DFT results

crystal  case  method  remark  result
Nb_Hf in the TiN(001)/m-HfO2(010)/TiN(001) stack  3.1 Å from the electrode's outer plane at interface 1, in the monoclinic HfO2, at a site bonded to 7 O, 9.4×10¹³ per cm²  DFT (r2SCAN)  one site in one model; includes another atom's leaving its site  number of Bader electrons that the electrode gains from the defect -0.03; length of the Nb atom's shortest bond, to O 1.88 Å; Bader charge of the Nb atom 2.50 e
molybdenum-electrode stack, Mo(110)/a-Al2O3/Mo(110), with one oxygen vacancy  3.3 Å from the electrode's outer plane at interface 2, in the amorphous Al2O3, at a site bonded to 3 Al, 8.9×10¹³ per cm²  hybrid DFT (HSE06)  one site in one model  number of Bader electrons that the electrode gains from the defect 0.90
Cl on O's site in a stack of amorphous HfO2 between TaN(001) electrodes  2.0 Å from the electrode's outer plane at interface 1, at a site bonded to 3 Hf + 1 Ta, 8.0×10¹³ per cm²  DFT-PBEsol  one site in one model  number of Bader electrons that the electrode gains from the defect 0.31; Bader charge of the Cl atom -0.69 e
substitutional N at the O site in orthorhombic Hf0.5Zr0.5O2 between TiN(111) electrodes with an excess of 5.6 O per nm²  1.3 Å from the electrode's outer plane at interface 2, at a site bonded to 3 Ti + 1 Zr, 6.3×10¹³ per cm²  DFT (r2SCAN)  one site in one model  number of Bader electrons that the electrode gains from the defect -0.33; length of the N atom's shortest bond, to Ti 2.08 Å; Bader charge of the N atom -1.74 e